Calculated properties

bare β-Si3N4(0001), surface Si atom (bonded to 3 N, and to N of the adsorbate; 0.2 Å below the adsorbate-free surface's top heavy atom) beside reacted SiH2(NEt2)2 (split into C8H21N2Si (on N and Si) and H (on Si)), coverage 0.67 per nm² | PBEsol ΔSCF on r²SCAN+rVV10 geometries (remark: its lab check passed, but had no case like this; the surface is metastable, as it has a lower form; other products may be lower) | BE(Si 2p3/2) relative to E_vac of the surface prior to adsorption (single-line experimental calibration) 107.00 eV | Si 2p3/2 relative binding energy (substrate line set to zero) 0.27 eV